{"compound": "PdSr2H4", "space_group": "I4/mmm", "system": "cell parameters taken from Ca2PdH4", "method": "DFT-r2SCAN", "calculated minimum direct band gap [eV]": 1.538}
{"compound": "Ag3Ni", "space_group": "I4/mmm", "method": "DFT-PBEsol", "V/N [Å3/atom]": 15}
{"compound": "VTe2", "space_group": "P-6m2", "system": "+2% biaxial strain in the (0001) plane", "method": "r²SCAN+rVV10", "largest local magnetic moment (spin contribution) [μB]": 1.343, "E(ε) − E(0) [meV/atom]": 6.678, "average in-plane stress (tensile positive) [GPa]": 1.921}
{"compound": "Ag5Hf", "space_group": "P4/mmm", "system": "ε_biax = +1% in the (001) plane", "method": "DFT-PBEsol", "remark": "without LO-TO splitting", "highest optical phonon frequency at Γ [1/cm]": 174}
{"compound": "TiSiO4", "space_group": "Cmmm", "system": "+4.5% shear strain between [010] and [001]", "method": "DFT-HSE06", "calculated bandgap [eV]": 2.6}
{"compound": "TlKH2F4", "space_group": "I422", "method": "DFT (LDA)", "V/N [Å3/atom]": 13}
{"compound": "AlMgSiN3", "space_group": "P2_1", "method": "r²SCAN+rVV10", "V/N [Å3/atom]": 10}
{"compound": "Nb2Ta3CN4", "space_group": "P3m1", "method": "SevenNet-l3i5 (machine-learned potential)", "lowest Γ-point phonon frequency excluding acoustic modes (imaginary reported as negative) [1/cm]": 71.36}
{"compound": "ScNbAl4", "space_group": "F-43m", "method": "PET-OMat-S (machine-learned potential)", "formation energy per atom [eV per atom]": -0.4}
{"compound": "ScTiS", "space_group": "P4/nmm", "method": "HISS", "V/N [Å3/atom]": 18}
{"compound": "SiC (silicon carbide)", "space_group": "Imm2", "system": "ε_biax = +3% in the (001) plane", "method": "DFT-r2SCAN", "longest Si bond length in the first coordination shell [Å]": 1.958, "(001) out-of-plane strain [%]": -1.253}
{"compound": "hexagonal barium bromide", "space_group": "P-62m", "system": "ε_[1-100] = -1.5%, uniaxial", "observed": "unstrained BaBr2 (Pnma): density 4781 kg/m³ (297 K)", "method": "DFT-r2SCAN", "lattice constant a [Å]": 8.461, "lattice constant c [Å]": 4.904, "D_calc [g/cm3]": 4.816, "average nearest-neighbour interatomic distance [Å]": 3.306, "shortest center-to-vertex distance in the Br coordination polyhedron [Å]": 3.203, "longest Br bond length in the first coordination shell [Å]": 3.925}
{"compound": "InB4N5", "space_group": "Imm2", "system": "at 3 gigapascals", "method": "DFT-HSE06", "calculated minimum direct band gap [eV]": 3.551}
{"compound": "ZnIn4P4Se", "space_group": "R3m", "method": "DFT-HSE06", "D_calc [g/cm3]": 4.776, "average nearest-neighbour interatomic distance [Å]": 2.501, "lattice constant a [Å]": 4.156, "lattice constant c [Å]": 50.75, "average of the 4 shortest interatomic distances from the Zn site [Å]": 2.499}
{"compound": "Pt3TeS5", "space_group": "Cm", "method": "DFT-r2SCAN", "density of states within about 0.2 eV of the Fermi energy [states/eV per atom]": 0.072}
{"compound": "Cd2BeTe3", "space_group": "P3m1", "method": "MS0", "V/N [Å3/atom]": 31}